Calculations on Ir2Ge3 [P63/mmc] with r²SCAN yield a computed band gap of 0.00 eV.
Calculations on the (102) face of Ag1 Ga1 Mg2 S4 [I-42m, No. 121] with r²SCAN yield an ionization energy of 5.87 eV.
With r²SCAN, we obtain for B2 Ge1 W5 [I4/mcm, No. 140] a formation energy per atom of -0.13 eV per atom.
With r²SCAN, we obtain for Ge1 Hf2 O6 [C2/c, No. 15] a shear modulus of 77 GPa and a modulus of elasticity of 207 GPa.
With vdW-DF-cx, we obtain for Al1 Re1 Si1 [P4/nmm, No. 129] a computed band gap of 0.39 eV.
With r²SCAN, we obtain for Li2 Mg3 P4 Sn1 [I-42m, No. 121] a shear modulus of 37 GPa and a modulus of elasticity of 92 GPa.
With r²SCAN, we obtain for Hf6 Mg3 N8 [P-3m1, No. 164] a formation energy per atom of -1.64 eV per atom.
With the study of adsorption in HSE06+D4 (starting from r²SCAN's structures), we obtain for the (11-1) face of Ag1 Nb1 O4 [P-1, No. 2] a ΔE_H* (HSE06+D4) of -2.38 eV.